Compound	Space group	Functional	Mean atomic volume [A^3/atom]
cubic Li$_4$ScF$_7$	F$\bar{4}$3m	r2SCAN	12.3
Na2HAt	P4/nmm	r2SCAN	25.0